compound  symmetry  case  theory  remark  ΔE_f [eV]
Ir4Cu3O12  No. 204  neutral interstitial Ir (Ir(i)), pure-element reservoirs, 38-atom supercell  HSE06  doubtful: it includes the strain energy of another functional's geometry  2.55
MoMn2B4  No. 71  neutral B vacancy (V(B)) (3-fold site), pure-element reservoirs, 35-atom supercell  PET-OMat-S (machine-learned potential)  -  0.59
In3AlAs2Sb2  No. 25  neutral As vacancy (V(As)) (next to 2 Al and 2 In), pure-element reservoirs, 32-atom supercell  r²SCAN  -  3.32
UOTe  No. 129  neutral U vacancy (V(U)), pure-element reservoirs, 24-atom supercell  SevenNet-l3i5 (machine-learned potential)  -  3.04
Cd2ZnS2Se  No. 8  neutral S vacancy (V(S)) (next to 4 Cd), pure-element reservoirs, 24-atom supercell  HSE06  -  2.65
Nb2PtNi  No. 123  neutral Pt on the Nb site (Pt(Nb)), pure-element reservoirs, 32-atom supercell  r2SCAN+rVV10  -  -0.06
BaIrGa2  P63/mmc  neutral H interstitial, 32-atom cell, from the pure elements  AM05  doubtful: it includes the strain energy of another functional's geometry  -0.56
Ga3N2As  No. 156  neutral As vacancy (V(As)) (site 1 of 2), pure-element reservoirs, 36-atom supercell  HSE06  doubtful: it includes the strain energy of another functional's geometry  -1.80
ZrRhCuSi2  No. 119  neutral Cu vacancy (V(Cu)), pure-element reservoirs, 25-atom supercell  r²SCAN  -  0.80
TiCo2B4  No. 71  neutral Co vacancy (V(Co)), pure-element reservoirs, 35-atom supercell  r²SCAN  -  2.31
Al6As5Sb  R3  neutral Sb-on-As antisite (site 2 of 3), 48-atom cell, from the pure elements  GGA-PBEsol  -  0.73
In2AlPAs2  No. 156  neutral In vacancy (V(In)) (site 3 of 4), pure-element reservoirs, 48-atom supercell  GGA-PBEsol  doubtful  2.80
Zr3V2C5  No. 12  neutral Zr on the vanadium site (Zr(V)), pure-element reservoirs, 30-atom supercell  r²SCAN  -  -1.14
Cu2CdGeS2Te2  No. 42  neutral Ge on the Te site (Ge(Te)), pure-element reservoirs, 32-atom supercell  GGA-PBEsol  -  1.21
Zr6AgIn  No. 200  neutral In vacancy (V(In)), pure-element reservoirs, 32-atom supercell  LDA  doubtful: it includes the strain energy of another functional's geometry  4.29
CuSO4  No. 112  neutral Cu vacancy (V(Cu)), pure-element reservoirs, 24-atom supercell  HSE06  doubtful: it includes the strain energy of another functional's geometry  3.10